Computed values

W in Im-3m, dissolved Ni
functional: PBEsol on r2SCAN geometries
remark: the same calculation in r2SCAN missed its lab check on differences between solutes
equilibrium activation energy of diffusion by vacancies, from its most stable site: 4.78 eV